Calculated properties

With vdW-DF2, we obtain for V2MoRu (Fm-3m) (remark: doubtful) an average Fermi velocity of 2.590 10⁵ m/s.